Relaxed structures from a DFT study of these cases:
- a Se vacancy with added F near the interface of h-BN on monolayer WSe2
- a Se vacancy near the interface of h-BN on monolayer WSe2

They can include metastable forms and reference structures, such as a clean host or a free molecule. Learned potentials proposed many of the starting structures, and made any amorphous part.

A periodic cell (B84N84Se32W16), relaxed in r2SCAN+rVV10:
216
Lattice="13.1978 0 0 0 11.4296 0 0 0 16.7688" pbc="T T T"
Se 1.471 0.402 1.571
Se 4.775 0.402 1.571
Se 8.07 0.402 1.571
Se 11.374 0.402 1.571
Se 3.119 3.259 1.572
Se 6.42 3.261 1.571
Se 9.718 3.259 1.572
Se 13.019 3.261 1.572
Se 1.475 6.117 1.571
Se 4.771 6.117 1.571
Se 8.074 6.117 1.571
Se 11.37 6.116 1.571
Se 3.121 8.976 1.572
Se 6.418 8.973 1.572
Se 9.72 8.976 1.571
Se 13.017 8.973 1.572
W 1.47 2.306 3.236
W 4.772 2.308 3.236
W 8.069 2.306 3.236
W 11.371 2.307 3.236
W 3.123 5.164 3.236
W 6.423 5.166 3.236
W 9.722 5.164 3.236
W 13.022 5.166 3.236
W 1.472 8.022 3.236
W 4.77 8.021 3.236
W 8.071 8.022 3.236
W 11.369 8.021 3.236
W 3.123 10.881 3.236
W 6.423 10.879 3.236
W 9.722 10.881 3.236
W 13.022 10.878 3.236
Se 1.472 0.402 4.902
Se 4.775 0.402 4.902
Se 8.07 0.402 4.902
Se 11.373 0.402 4.902
Se 3.119 3.259 4.901
Se 6.42 3.261 4.901
Se 9.718 3.259 4.901
Se 13.019 3.261 4.901
Se 1.475 6.117 4.902
Se 4.771 6.117 4.902
Se 8.074 6.117 4.902
Se 11.37 6.116 4.902
Se 3.121 8.976 4.901
Se 6.418 8.973 4.901
Se 9.72 8.976 4.901
Se 13.017 8.973 4.901
B 0.201 1.285 8.344
B 6.799 1.285 8.344
N 1.615 1.558 8.348
N 8.214 1.558 8.348
B 6.328 3.734 8.347
B 12.927 3.734 8.347
N 1.144 4.007 8.343
N 7.743 4.007 8.343
N 5.386 4.822 8.344
N 11.985 4.822 8.344
B 1.614 5.367 8.346
B 8.213 5.367 8.346
N 3.029 5.639 8.338
N 9.628 5.639 8.338
B 3.5 7 8.344
B 10.099 7 8.344
N 4.914 7.273 8.348
N 11.513 7.273 8.348
B 3.029 9.449 8.347
B 9.628 9.449 8.346
N 4.443 9.722 8.343
N 11.042 9.722 8.343
N 2.086 10.537 8.344
N 8.685 10.537 8.344
B 4.914 11.082 8.347
B 11.513 11.082 8.346
N 6.328 11.354 8.338
N 12.927 11.354 8.338
B 2.557 0.469 8.351
B 9.156 0.469 8.351
N 3.97 0.741 8.361
N 10.569 0.741 8.361
B 4.442 2.101 8.366
B 11.041 2.101 8.366
N 5.856 2.373 8.354
N 12.455 2.373 8.354
B 2.087 2.918 8.357
B 8.686 2.918 8.357
N 3.501 3.19 8.376
N 10.1 3.19 8.376
B 3.972 4.55 8.352
B 10.571 4.55 8.352
B 5.857 6.184 8.351
B 12.456 6.184 8.351
N 0.671 6.456 8.361
N 7.27 6.456 8.361
B 1.143 7.816 8.366
B 7.742 7.816 8.366
N 2.557 8.088 8.354
N 9.156 8.088 8.354
B 5.386 8.633 8.357
B 11.985 8.633 8.357
N 0.201 8.905 8.376
N 6.8 8.905 8.376
B 0.672 10.265 8.352
B 7.271 10.265 8.352
N 2.555 0.472 11.621
N 9.154 0.472 11.621
B 3.969 0.745 11.621
B 10.568 0.745 11.621
N 0.198 1.289 11.621
N 6.797 1.289 11.621
B 1.613 1.561 11.621
B 8.211 1.561 11.621
N 4.441 2.105 11.621
N 11.04 2.105 11.621
B 5.855 2.377 11.621
B 12.453 2.377 11.621
N 2.084 2.921 11.621
N 8.683 2.921 11.621
B 3.498 3.194 11.621
B 10.097 3.194 11.621
N 6.326 3.738 11.621
N 12.925 3.738 11.621
B 1.141 4.01 11.621
B 7.74 4.01 11.621
N 3.969 4.554 11.621
N 10.568 4.554 11.621
B 5.383 4.827 11.621
B 11.982 4.827 11.621
N 1.613 5.371 11.621
N 8.211 5.371 11.621
B 3.027 5.643 11.621
B 9.626 5.643 11.621
N 5.855 6.187 11.621
N 12.454 6.187 11.621
B 0.67 6.459 11.621
B 7.269 6.459 11.621
N 3.498 7.003 11.621
N 10.097 7.003 11.621
B 4.912 7.276 11.621
B 11.511 7.276 11.621
N 1.141 7.82 11.621
N 7.74 7.82 11.621
B 2.555 8.092 11.621
B 9.154 8.092 11.621
N 5.383 8.636 11.621
N 11.982 8.636 11.621
B 0.198 8.909 11.621
B 6.797 8.909 11.621
N 3.027 9.453 11.621
N 9.626 9.453 11.621
B 4.441 9.725 11.621
B 11.04 9.725 11.621
N 0.67 10.269 11.621
N 7.269 10.269 11.621
B 2.084 10.541 11.621
B 8.683 10.541 11.621
N 4.912 11.086 11.621
N 11.511 11.086 11.621
B 6.326 11.358 11.621
B 12.925 11.358 11.621
B 2.558 0.469 14.891
B 9.157 0.469 14.891
N 3.971 0.741 14.881
N 10.57 0.741 14.881
B 0.201 1.285 14.898
B 6.8 1.285 14.898
N 1.615 1.558 14.894
N 8.214 1.558 14.894
B 4.443 2.101 14.876
B 11.042 2.101 14.876
N 5.857 2.373 14.888
N 12.456 2.373 14.888
B 2.087 2.918 14.885
B 8.686 2.918 14.885
N 3.501 3.19 14.866
N 10.1 3.19 14.866
B 6.329 3.734 14.895
B 12.928 3.734 14.895
N 1.144 4.006 14.898
N 7.743 4.006 14.898
B 3.972 4.55 14.889
B 10.571 4.55 14.889
N 5.386 4.822 14.897
N 11.985 4.822 14.897
B 1.615 5.367 14.895
B 8.214 5.367 14.895
N 3.03 5.639 14.904
N 9.628 5.639 14.904
B 5.857 6.183 14.891
B 12.456 6.183 14.891
N 0.672 6.456 14.881
N 7.271 6.456 14.881
B 3.501 7 14.898
B 10.1 7 14.898
N 4.915 7.273 14.894
N 11.514 7.273 14.894
B 1.143 7.816 14.876
B 7.742 7.816 14.876
N 2.558 8.087 14.888
N 9.156 8.087 14.888
B 5.387 8.633 14.885
B 11.986 8.633 14.885
N 0.202 8.905 14.866
N 6.801 8.905 14.866
B 3.029 9.448 14.895
B 9.628 9.448 14.895
N 4.444 9.721 14.898
N 11.043 9.721 14.898
B 0.673 10.265 14.889
B 7.272 10.265 14.889
N 2.087 10.537 14.897
N 8.686 10.537 14.897
B 4.914 11.082 14.895
B 11.513 11.082 14.895
N 6.329 11.354 14.904
N 12.928 11.354 14.904

A periodic cell (B84FN84Se31W16, charge -4, net moment 1 μB), relaxed in r2SCAN+rVV10:
216
Lattice="13.1978 0 0 0 11.4296 0 0 0 16.7688" pbc="T T T"
Se 4.71 0.976 1.337
Se 1.411 1.006 1.505
Se 13.026 3.82 1.505
Se 3.09 9.512 1.479
Se 11.336 1.023 1.596
Se 9.688 3.857 1.62
Se 1.437 6.693 1.608
Se 4.768 6.732 1.588
Se 8.067 6.735 1.595
Se 11.38 6.707 1.636
Se 9.706 9.56 1.605
Se 12.993 9.577 1.578
Se 8.024 0.962 1.669
Se 3.232 3.824 1.679
Se 6.362 3.859 1.67
Se 6.433 9.709 1.695
W 3.136 0.028 3.028
W 13.015 0.06 3.226
W 1.439 2.888 3.216
W 4.71 8.647 3.22
W 1.468 8.67 3.228
W 9.755 0.002 3.281
W 6.161 0.324 3.303
W 4.864 2.576 3.293
W 8.054 2.902 3.296
W 11.417 2.943 3.261
W 13.02 5.61 3.264
W 3.128 5.81 3.267
W 9.693 5.77 3.281
W 6.415 5.851 3.279
W 8.098 8.604 3.294
W 11.363 8.661 3.271
Se 1.592 0.971 4.824
Se 8.072 0.977 4.942
Se 11.398 1.021 4.923
Se 3.189 3.782 4.864
Se 6.39 3.892 4.933
Se 9.718 3.855 4.936
Se 1.446 6.732 4.906
Se 11.399 6.705 4.909
Se 4.744 6.781 4.926
Se 13.035 9.605 4.907
Se 3.145 9.692 4.862
Se 6.353 9.704 4.878
F 5.243 1.301 5.028
Se 13.066 3.787 4.988
Se 8.065 6.727 4.977
Se 9.724 9.562 4.965
B 2.568 0.254 8.296
N 3.982 0.524 8.281
B 0.212 1.07 8.335
B 6.81 1.07 8.324
N 1.626 1.342 8.35
B 4.455 1.885 8.288
N 5.868 2.158 8.319
B 2.098 2.702 8.333
N 3.512 2.973 8.338
B 6.339 3.518 8.324
B 12.938 3.519 8.347
B 3.982 4.333 8.325
B 1.625 5.151 8.34
N 3.039 5.424 8.342
B 3.511 6.784 8.338
B 1.154 7.599 8.339
N 2.568 7.873 8.334
B 5.396 8.417 8.341
B 3.04 9.233 8.298
N 4.454 9.505 8.316
B 0.682 10.049 8.32
B 7.28 10.05 8.331
N 2.096 10.322 8.315
B 4.926 10.866 8.28
B 11.523 10.866 8.348
N 6.339 11.139 8.322
N 12.938 11.139 8.341
B 9.165 0.254 8.369
N 10.58 0.524 8.383
N 8.224 1.342 8.399
B 11.052 1.885 8.363
N 12.467 2.158 8.366
B 8.695 2.701 8.373
N 10.11 2.973 8.392
N 1.155 3.791 8.361
N 7.754 3.79 8.371
B 10.58 4.334 8.365
N 5.395 4.607 8.355
N 11.994 4.607 8.379
B 8.223 5.151 8.362
N 9.638 5.424 8.376
B 5.866 5.967 8.368
B 12.466 5.968 8.375
N 0.681 6.239 8.377
N 7.28 6.239 8.393
B 10.11 6.785 8.372
N 4.924 7.057 8.389
N 11.524 7.057 8.41
B 7.752 7.599 8.363
N 9.167 7.873 8.377
B 11.996 8.416 8.369
N 0.212 8.688 8.362
N 6.811 8.688 8.364
B 9.638 9.234 8.352
N 11.053 9.505 8.371
N 8.694 10.322 8.367
N 2.559 0.25 11.589
N 9.158 0.25 11.63
B 3.973 0.523 11.591
B 10.572 0.523 11.63
N 0.202 1.067 11.609
N 6.801 1.067 11.612
B 1.616 1.339 11.598
B 8.215 1.339 11.624
N 4.444 1.883 11.594
N 11.043 1.883 11.63
B 5.858 2.156 11.607
B 12.457 2.156 11.621
N 2.088 2.7 11.601
N 8.686 2.7 11.633
B 3.502 2.972 11.6
B 10.1 2.972 11.635
N 6.33 3.516 11.618
N 12.929 3.516 11.623
B 1.145 3.788 11.613
B 7.744 3.788 11.63
N 3.973 4.333 11.609
N 10.572 4.333 11.639
B 5.387 4.605 11.616
B 11.986 4.605 11.632
N 1.616 5.149 11.617
N 8.215 5.149 11.638
B 3.03 5.421 11.613
B 9.629 5.421 11.64
N 5.858 5.965 11.624
N 12.457 5.965 11.632
B 0.673 6.237 11.622
B 7.272 6.237 11.632
N 3.501 6.782 11.614
N 10.1 6.782 11.641
B 4.916 7.054 11.616
B 11.514 7.054 11.635
N 1.145 7.598 11.617
N 7.744 7.598 11.634
B 2.559 7.87 11.61
B 9.158 7.87 11.638
N 5.387 8.415 11.613
N 11.986 8.415 11.63
B 0.202 8.687 11.618
B 6.801 8.687 11.622
N 3.03 9.231 11.6
N 9.629 9.231 11.636
B 4.444 9.503 11.601
B 11.043 9.503 11.631
N 0.673 10.047 11.608
N 7.272 10.047 11.62
B 2.088 10.32 11.597
B 8.686 10.32 11.629
N 4.916 10.864 11.594
N 11.515 10.864 11.627
B 6.33 11.136 11.607
B 12.929 11.136 11.614
B 2.559 0.244 14.834
N 3.972 0.514 14.808
N 1.616 1.333 14.813
B 9.156 0.244 14.904
N 10.571 0.514 14.889
B 0.204 1.061 14.878
B 6.801 1.061 14.889
N 8.215 1.333 14.872
B 4.444 1.875 14.86
B 11.044 1.875 14.908
N 5.859 2.149 14.867
N 12.458 2.148 14.884
B 2.088 2.692 14.858
B 8.687 2.692 14.908
N 3.502 2.964 14.851
N 10.101 2.964 14.897
B 6.329 3.509 14.911
B 12.929 3.509 14.903
N 1.146 3.781 14.872
N 7.744 3.781 14.908
B 3.972 4.324 14.901
B 10.572 4.325 14.922
N 5.386 4.598 14.894
N 11.985 4.598 14.891
B 1.616 5.141 14.9
B 8.214 5.142 14.93
N 3.03 5.415 14.895
N 9.629 5.415 14.922
B 5.857 5.958 14.9
B 12.457 5.958 14.894
N 0.672 6.229 14.876
N 7.271 6.23 14.899
B 3.502 6.775 14.895
B 10.101 6.775 14.922
N 4.916 7.048 14.861
N 11.514 7.048 14.875
B 1.145 7.59 14.895
B 7.743 7.59 14.922
N 2.559 7.863 14.88
N 9.158 7.864 14.918
B 5.387 8.408 14.888
B 11.986 8.407 14.901
N 0.203 8.679 14.878
N 6.801 8.679 14.895
B 3.031 9.224 14.886
B 9.629 9.225 14.932
N 4.445 9.496 14.863
N 11.044 9.496 14.907
B 0.674 10.04 14.889
B 7.271 10.041 14.916
N 2.086 10.313 14.852
N 8.685 10.313 14.908
B 4.915 10.857 14.868
B 11.515 10.857 14.912
N 6.329 11.13 14.878
N 12.929 11.13 14.886

A periodic cell (B84FN84Se31W16, charge -4, net moment 1 μB), relaxed in r2SCAN+rVV10:
216
Lattice="13.1978 0 0 0 11.4296 0 0 0 16.7688" pbc="T T T"
Se 4.733 0.956 1.356
Se 13.001 9.494 1.406
Se 3.059 3.813 1.5
Se 6.418 3.788 1.516
Se 11.366 0.891 1.62
Se 9.694 3.731 1.574
Se 12.984 3.776 1.586
Se 8.023 6.627 1.58
Se 1.44 6.67 1.601
Se 4.738 6.659 1.567
Se 11.309 6.665 1.648
Se 6.401 9.558 1.622
Se 1.478 0.829 1.697
Se 7.981 0.82 1.667
Se 9.72 9.441 1.659
Se 3.057 9.54 1.685
W 4.721 2.782 3.058
W 8.024 2.803 3.23
W 1.466 2.861 3.228
W 3.124 5.666 3.227
W 6.37 5.67 3.227
W 6.108 0.046 3.273
W 3.381 0.081 3.286
W 11.353 2.834 3.268
W 9.611 5.613 3.256
W 13 5.67 3.256
W 4.781 8.527 3.264
W 8.007 8.478 3.276
W 1.246 8.596 3.276
W 11.552 8.651 3.285
W 12.946 11.173 3.294
W 9.726 11.364 3.295
Se 6.306 3.679 4.839
Se 1.52 0.887 4.868
Se 7.932 0.876 4.888
Se 3.167 3.696 4.859
Se 9.661 3.73 4.929
Se 13.019 3.773 4.915
Se 1.465 6.626 4.909
Se 4.737 6.617 4.91
Se 7.998 6.581 4.931
Se 11.31 6.639 4.885
Se 9.712 9.428 4.918
Se 3.071 9.497 4.881
Se 6.382 9.519 4.944
F 4.732 0.416 4.991
Se 11.37 0.914 4.954
Se 13.015 9.48 5.169
B 2.576 0.276 8.324
N 3.989 0.548 8.3
B 6.819 1.092 8.303
B 4.461 1.907 8.287
N 5.876 2.181 8.293
B 2.106 2.724 8.337
B 8.705 2.725 8.347
N 3.52 2.996 8.332
B 6.347 3.541 8.294
B 12.946 3.542 8.344
N 7.762 3.814 8.332
B 3.99 4.357 8.311
N 5.404 4.631 8.325
B 1.633 5.175 8.339
B 8.232 5.175 8.337
N 3.047 5.447 8.335
B 5.874 5.992 8.346
B 3.519 6.809 8.339
B 5.405 8.441 8.343
B 3.048 9.258 8.322
N 4.463 9.529 8.326
B 7.289 10.073 8.329
B 4.933 10.89 8.285
N 6.348 11.162 8.313
B 9.175 0.277 8.367
N 10.588 0.547 8.404
B 0.221 1.093 8.365
N 1.634 1.366 8.377
N 8.233 1.366 8.372
B 11.061 1.907 8.369
N 12.475 2.181 8.371
N 10.119 2.997 8.38
N 1.163 3.814 8.351
B 10.589 4.358 8.35
N 12.003 4.631 8.369
N 9.646 5.447 8.355
B 12.474 5.992 8.381
N 0.69 6.262 8.395
N 7.288 6.262 8.375
B 10.119 6.808 8.364
N 4.933 7.081 8.376
N 11.532 7.081 8.419
B 1.162 7.624 8.388
B 7.761 7.623 8.358
N 2.576 7.896 8.361
N 9.175 7.896 8.37
B 12.005 8.441 8.414
N 6.819 8.711 8.37
B 9.647 9.258 8.358
N 11.062 9.529 8.406
B 0.691 10.072 8.383
N 2.104 10.346 8.357
N 8.703 10.346 8.366
B 11.533 10.889 8.388
N 12.946 11.162 8.399
N 0.221 8.711 8.451
N 2.568 0.278 11.605
N 9.167 0.278 11.627
B 3.982 0.55 11.597
B 10.581 0.55 11.633
N 0.211 1.095 11.627
N 6.81 1.094 11.602
B 1.625 1.366 11.612
B 8.224 1.366 11.615
N 4.454 1.911 11.591
N 11.052 1.911 11.633
B 5.867 2.183 11.596
B 12.466 2.183 11.63
N 2.097 2.727 11.608
N 8.696 2.727 11.618
B 3.511 2.999 11.598
B 10.11 2.999 11.628
N 6.339 3.544 11.6
N 12.938 3.544 11.629
B 1.154 3.816 11.619
B 7.753 3.816 11.612
N 3.982 4.36 11.601
N 10.581 4.36 11.632
B 5.396 4.632 11.602
B 11.995 4.632 11.633
N 1.626 5.176 11.621
N 8.224 5.176 11.62
B 3.039 5.449 11.611
B 9.638 5.449 11.629
N 5.868 5.993 11.609
N 12.466 5.993 11.636
B 0.683 6.265 11.63
B 7.282 6.265 11.617
N 3.511 6.809 11.614
N 10.109 6.809 11.636
B 4.925 7.081 11.61
B 11.524 7.082 11.639
N 1.154 7.625 11.63
N 7.753 7.626 11.624
B 2.568 7.898 11.619
B 9.167 7.898 11.632
N 5.396 8.442 11.611
N 11.995 8.442 11.642
B 0.211 8.714 11.634
B 6.81 8.714 11.616
N 3.039 9.258 11.613
N 9.638 9.258 11.636
B 4.453 9.531 11.606
B 11.052 9.531 11.64
N 0.683 10.075 11.63
N 7.281 10.075 11.616
B 2.097 10.347 11.615
B 8.695 10.347 11.626
N 4.925 10.891 11.598
N 11.524 10.891 11.639
B 6.339 11.163 11.604
B 12.938 11.163 11.632
N 3.98 0.544 14.816
N 3.511 2.993 14.842
N 0.212 8.707 14.842
B 2.567 0.273 14.86
B 9.166 0.273 14.902
N 10.579 0.544 14.886
B 0.212 1.089 14.901
B 6.81 1.09 14.884
N 1.625 1.362 14.853
N 8.224 1.362 14.867
B 4.453 1.904 14.852
B 11.052 1.904 14.908
N 5.867 2.178 14.856
N 12.466 2.178 14.905
B 2.097 2.721 14.876
B 8.696 2.722 14.888
N 10.11 2.993 14.881
B 6.338 3.538 14.885
B 12.937 3.538 14.919
N 1.154 3.811 14.889
N 7.753 3.811 14.876
B 3.981 4.354 14.88
B 10.58 4.354 14.915
N 5.395 4.628 14.864
N 11.994 4.627 14.901
B 1.624 5.171 14.9
B 8.223 5.171 14.903
N 3.039 5.444 14.882
N 9.638 5.444 14.909
B 5.866 5.988 14.875
B 12.465 5.988 14.895
N 0.681 6.259 14.872
N 7.28 6.259 14.872
B 3.511 6.805 14.888
B 10.11 6.805 14.916
N 4.924 7.077 14.85
N 11.523 7.077 14.87
B 1.153 7.62 14.881
B 7.752 7.62 14.906
N 2.568 7.893 14.884
N 9.166 7.892 14.912
B 5.396 8.437 14.884
B 11.996 8.437 14.884
N 6.81 8.708 14.883
B 3.038 9.254 14.897
B 9.638 9.254 14.928
N 4.454 9.526 14.876
N 11.053 9.525 14.895
B 0.682 10.069 14.888
B 7.281 10.07 14.911
N 2.095 10.342 14.87
N 8.694 10.342 14.906
B 4.923 10.887 14.874
B 11.524 10.886 14.908
N 6.338 11.159 14.879
N 12.937 11.159 14.885

A periodic cell (B84FN84Se31W16, charge -4, net moment 1 μB), relaxed in r2SCAN+rVV10:
216
Lattice="13.1978 0 0 0 11.4296 0 0 0 16.7688" pbc="T T T"
Se 0.927 1.02 1.433
Se 4.253 0.991 1.425
Se 7.589 1.023 1.532
Se 2.588 9.599 1.549
Se 5.934 9.587 1.541
Se 10.849 1.034 1.612
Se 9.183 3.881 1.612
Se 12.54 3.886 1.621
Se 0.947 6.737 1.575
Se 4.263 6.724 1.598
Se 7.565 6.721 1.581
Se 10.855 6.704 1.581
Se 9.217 9.593 1.607
Se 12.474 9.631 1.635
Se 2.716 3.808 1.756
Se 5.772 3.801 1.754
W 5.903 0.148 3.119
W 2.557 0.201 3.11
W 0.955 8.639 3.237
W 7.559 8.635 3.242
W 4.274 8.667 3.207
W 9.177 0.079 3.26
W 12.596 0.182 3.258
W 0.953 2.778 3.258
W 7.557 2.868 3.271
W 10.85 2.943 3.266
W 5.933 5.838 3.278
W 9.208 5.795 3.275
W 12.511 5.82 3.273
W 2.582 5.865 3.273
W 10.825 8.572 3.266
W 4.251 2.44 3.467
Se 2.645 9.723 4.816
Se 5.872 9.711 4.846
Se 7.464 1.002 4.929
Se 10.853 1.032 4.92
Se 2.608 3.876 4.906
Se 5.885 3.874 4.921
Se 9.19 3.868 4.928
Se 12.544 3.868 4.91
Se 4.259 6.786 4.908
Se 9.197 9.597 4.911
Se 12.498 9.636 4.876
Se 1.069 1.001 5.01
Se 10.855 6.709 4.966
Se 0.955 6.783 4.953
Se 7.559 6.765 4.953
F 4.264 1.617 5.383
B 2.706 0.249 8.312
N 4.117 0.517 8.294
B 0.35 1.064 8.34
B 6.945 1.065 8.296
B 4.588 1.879 8.259
N 6.003 2.152 8.294
B 2.235 2.696 8.328
B 8.831 2.696 8.345
N 3.647 2.968 8.323
B 6.472 3.511 8.314
B 4.117 4.326 8.323
N 3.174 5.418 8.344
B 3.646 6.777 8.327
B 1.289 7.593 8.343
B 7.887 7.593 8.349
N 2.703 7.866 8.329
B 5.531 8.411 8.319
N 6.946 8.683 8.337
B 3.173 9.228 8.303
B 9.772 9.228 8.349
N 4.588 9.498 8.307
B 0.819 10.044 8.33
B 7.416 10.045 8.32
N 2.231 10.317 8.336
B 5.058 10.862 8.278
N 6.474 11.132 8.306
B 9.302 0.248 8.365
N 10.716 0.518 8.395
N 1.763 1.336 8.364
N 8.361 1.336 8.361
B 11.189 1.879 8.359
N 12.602 2.152 8.363
N 10.246 2.968 8.369
B 13.074 3.513 8.357
N 1.289 3.784 8.366
N 7.888 3.784 8.357
B 10.717 4.329 8.362
N 5.53 4.602 8.363
N 12.13 4.602 8.396
B 1.76 5.144 8.351
B 8.358 5.144 8.362
N 9.773 5.417 8.373
B 6.002 5.96 8.365
B 12.602 5.962 8.386
N 0.818 6.232 8.398
N 7.416 6.232 8.397
B 10.246 6.778 8.359
N 5.061 7.051 8.364
N 11.66 7.051 8.396
N 9.302 7.866 8.361
B 12.131 8.411 8.355
N 0.347 8.683 8.354
N 11.187 9.499 8.365
N 8.83 10.317 8.371
B 11.66 10.86 8.356
N 13.073 11.133 8.354
N 2.706 0.243 11.595
N 9.305 0.243 11.618
B 4.12 0.515 11.591
B 10.719 0.515 11.621
N 0.349 1.059 11.614
N 6.948 1.059 11.603
B 1.764 1.332 11.604
B 8.362 1.331 11.614
N 4.592 1.876 11.596
N 11.191 1.876 11.626
B 6.005 2.148 11.602
B 12.605 2.148 11.622
N 2.235 2.692 11.61
N 8.834 2.692 11.622
B 3.649 2.964 11.604
B 10.248 2.964 11.628
N 6.477 3.509 11.614
N 13.076 3.509 11.628
B 1.293 3.781 11.62
B 7.891 3.781 11.621
N 4.12 4.325 11.614
N 10.719 4.325 11.634
B 5.534 4.597 11.614
B 12.133 4.597 11.632
N 1.764 5.141 11.625
N 8.363 5.141 11.629
B 3.178 5.413 11.618
B 9.776 5.413 11.633
N 6.006 5.958 11.62
N 12.605 5.958 11.634
B 0.821 6.23 11.627
B 7.42 6.23 11.623
N 3.649 6.774 11.616
N 10.248 6.774 11.634
B 5.063 7.046 11.614
B 11.662 7.046 11.632
N 1.292 7.591 11.621
N 7.891 7.591 11.623
B 2.707 7.863 11.612
B 9.305 7.863 11.627
N 5.534 8.407 11.608
N 12.133 8.407 11.628
B 0.35 8.679 11.619
B 6.948 8.679 11.612
N 3.178 9.223 11.601
N 9.777 9.223 11.625
B 4.592 9.496 11.598
B 11.191 9.496 11.624
N 0.821 10.04 11.611
N 7.42 10.04 11.608
B 2.235 10.312 11.6
B 8.834 10.312 11.616
N 5.063 10.856 11.591
N 11.662 10.856 11.622
B 6.477 11.129 11.598
B 13.076 11.129 11.614
B 2.715 0.232 14.839
N 4.129 0.503 14.815
N 1.773 1.321 14.836
N 2.242 10.302 14.842
B 9.314 0.233 14.876
N 10.728 0.503 14.863
B 0.36 1.048 14.889
B 6.957 1.049 14.89
N 8.372 1.321 14.862
B 4.599 1.863 14.88
B 11.199 1.864 14.903
N 6.014 2.137 14.886
N 12.613 2.137 14.894
B 2.244 2.681 14.89
B 8.842 2.681 14.904
N 3.658 2.953 14.883
N 10.257 2.953 14.901
B 6.484 3.497 14.914
B 13.084 3.498 14.911
N 1.3 3.769 14.899
N 7.899 3.769 14.901
B 4.128 4.313 14.919
B 10.728 4.314 14.916
N 5.542 4.587 14.895
N 12.141 4.587 14.885
B 1.772 5.129 14.913
B 8.37 5.13 14.911
N 3.186 5.403 14.914
N 9.785 5.403 14.908
B 6.014 5.947 14.895
B 12.614 5.947 14.893
N 0.829 6.218 14.873
N 7.428 6.218 14.871
B 3.658 6.763 14.918
B 10.257 6.763 14.919
N 5.073 7.036 14.882
N 11.672 7.036 14.886
B 1.301 7.578 14.905
B 7.899 7.578 14.904
N 2.715 7.851 14.897
N 9.313 7.852 14.906
B 5.543 8.396 14.897
B 12.142 8.396 14.909
N 0.359 8.668 14.895
N 6.958 8.668 14.885
B 3.185 9.213 14.889
B 9.784 9.213 14.908
N 4.599 9.484 14.869
N 11.198 9.484 14.894
B 0.83 10.029 14.888
B 7.427 10.029 14.893
N 8.841 10.302 14.871
B 5.07 10.845 14.865
B 11.67 10.845 14.894
N 6.485 11.118 14.873
N 13.084 11.117 14.876
